First-principles data

Task: estimate the PBE+D3(BJ) result for GeSSe (space group P3m1) (+0.5% strain applied along the [1-100] axis).
Answer: strain energy E_s 0.195 meV/atom and axial stress under uniaxial loading (tensile positive) 0.609 GPa

Task: estimate the PET-OMAD-S (machine-learned potential) result for W2Ag (space group Fmmm) (+1.5% strain applied along the [100] axis).
Answer: strain energy E_s 1.956 meV/atom and axial stress under uniaxial loading (tensile positive) 2.604 GPa

Task: estimate the GFN1-xTB (tight binding) result for ordered NiGe0.25Si0.75 (space group Pm) (+0.5% strain applied along the [100] axis) (remark: doubtful: it relaxed to a cell whose proportions differ from the given one's by over 8%).
Answer: strain energy E_s 0.060 meV/atom and axial stress under uniaxial loading (tensile positive) 0.367 GPa

Task: estimate the PBE+D3(BJ) result for WS2 (space group P63/mmc) ((0001) biaxial strain, ε_∥ = +2.4%, ε_⊥ = 0).
Answer: strain energy E_s 17.68 meV/atom and mean in-plane stress (negative in compression) 6.696 GPa